* amorphous Al2O3 surface bearing 7.2 OH groups per nm², MoO2Cl2 adsorbed on a full inhibitor layer of ethanol (bound by EtOH + OH* → C2H5O* + H2O; 5.4 per nm²), less one molecule per cell,, in-plane cell area 1.11 nm²: r2SCAN+rVV10 (remark: one patch of a glass that a learned potential made; the slab has a lower form) d(O_ads–Al_surf), shortest 2.03 angstrom, vertical position of the precursor's Mo atom relative to the topmost non-hydrogen atom of the unperturbed layer, positive above -0.2 angstrom, Bader charge of the adsorbate -0.16 e